Computed values

Q: What does ωB97M-V/SMD//B3LYP-D4 give for the reaction in which HCl cleaves the Nb–N bond of NbO(OH)2-NHNbO(OH)2, a model fragment of an oxidised niobium nitride surface, in an aqueous medium (3 additional explicit water molecules, 1 M preassociated etchant, incoming ligand binds to the metal first) (remark: this method missed its lab check; the change with temperature is unreliable; rough, as its top isn't a saddle; the metal has fewer neighbors than in many solids, so may react far more easily than its film; the metal may hold too few waters; ωB97M-V's barriers on metals are below measured ones; forms with a further bridge, which can be much lower, were left out)?
A: The Gibbs energy barrier at 80 °C (largest rise from the reactants or any minimum reached first) is 31.5 kJ/mol and the log10 of the Eyring rate per bond in s⁻¹ (80 °C, 1 mol/L of preassociated etchant) is 8.2.

Task: estimate the RPBE + transition-state theory with a kT/h prefactor result for a Si dangling bond (backed by three Si, a centre of the Pb family) near the interface of SiO2/Si(110) interface (0.9 Å into the Si from interface 1, total charge 0, reaction: Si• + HCl → Si-Cl + H) (remark: one path at one site in one model; the released atom ends up bonded, not free; not checked against measurements).
Answer: log10 of the zero-point-corrected reverse rate per second (at 125 °C) -0.1 and log10 of the zero-point-corrected reverse rate per second (at 400 °C) 5.5

Q: What does CCSD(T)//ωB97X-D3(BJ) give for the gas-phase ion-pair formation e⁻ + SbH2Cl → SbH2⁺ + Cl⁻ + e⁻ (remark: not checked against measurements)?
A: The thermochemical threshold energy at 0 K is 8.25 eV.

Q: What does HSE06 (relaxed in HSE06) give for the Cl_O defect in a-In-Ga-Zn-O with a cation ratio of In:Ga:Zn = 4:1:1 (fourfold O site in the pristine host, with Zn at 1.96 Å and In at 2.09, 2.14 and 2.20 Å) (remark: a learned potential made the glass; not checked against measurements; one site in one model; includes a lasting rearrangement of the glass)?
A: The reaction energy of filling the O vacancy (negative if favourable) (from ½Cl2, charge 0 when empty and +1 when filled, Fermi level at the conduction band minimum) is -1.78 eV and the reaction energy of filling the O vacancy (negative if favourable) (from ½Cl2, charge +2 when empty and +1 when filled, Fermi level at the conduction band minimum) is -1.19 eV.

Task: estimate the RPBE ΔSCF on r²SCAN+rVV10 geometries result for a surface Ru atom (bonded to 9 Ru, and to C and Ru of the adsorbate; level with the adsorbate-free surface's top heavy atom) beside reacted Ru(EtCp)2 (split into C14H16Ru (on Ru) and 2 × H (on Ru)) on bare Ru(0001) (coverage 0.99 per nm²) (remark: its lab check passed, but had no case like this; other products may be lower).
Answer: core-level Ru 3d5/2 binding energy (from the Fermi level, calibrated to one measured line) 279.69 eV and core-level Ru 3d5/2 binding-energy shift (relative to the substrate's own line) -0.30 eV

Q: What does HISS give for fluorine substituting for oxygen in amorphous InGaZnO4 with a low density of 5.53 g/cm³ (O site originally coordinated by Zn (1.98 Å) and three In (2.15, 2.40, 2.40 Å), EF at the CBM, referenced to ½F2 and ½O2) (remark: a learned potential made the glass; not checked against measurements; one site in one model)?
A: The formation energy (charge +1) is -1.49 eV and the formation energy (charge -1) is -0.50 eV.

Q: What does scalar-relativistic PBE0 give for a free pair of neutral rubidium atoms (lowest-energy state found, with respect to the isolated atoms) (remark: not checked against measurements)?
A: The interaction energy (3.5 Å apart) is -0.238 eV.

Task: estimate the rev-vdW-DF2 with spin-orbit coupling result for a 5-layer stack of MoS2 in AbA BcB AbA BaB CbC stacking (site order: bottom to top, uppercase = anion) (remark: not checked against measurements).
Answer: valence band maximum relative to the vacuum above (at Γ) -5.446 eV, share of the valence band maximum on layer 1 from the bottom 10 %, share of the valence band maximum on layer 2 from the bottom 41 %, share of the valence band maximum on layer 3 from the bottom 34 %, share of the valence band maximum on layer 4 from the bottom 13 % and share of the valence band maximum on layer 5 from the bottom 2 %